compound  space group  system  theory  remark  result  experiment
W$_2$S$_3$Te  Pmc2$_1$, orthorhombic  2D form, 1 layer  r²SCAN+D3(BJ)  -  mean electron effective mass 0.43 electron masses  -
Ga$_4$Al$_4$As$_3$Sb$_5$  P1, triclinic  Sn$_{\mathrm{Ga}}$ (site 1 of 4), 1 in 8  revPBE+D3  doubtful: it includes the strain energy of another functional's geometry  substitution energy 0.8 eV  -
SiSn  R3m  -  TPSS  -  density of states within about 0.4 eV of the Fermi level 0.123 states/eV per atom  -
galena (PbS)  Fm-3m  (110) surface, 8.3 Å film  DFT (PBE)  -  ionization potential 4.5 eV  PbS (Fm-3m): ionisation energy 5 eV (photoemission threshold)